Simulation summary

PBE gives BaMnF$_4$ (space group No. 36) a formation energy from the elements of -3.11 eV per atom.